Calculated properties

AgNi₃Pt₂Rh₃ [Cm] was studied in DFT (LDA), where its theoretical band gap equals 0.0 eV.

The (100) facet of CdPb₂S₃ [Immm] (8.0 Å film) was studied in HSE06@PBE, where its theoretical band gap equals 2.0 eV.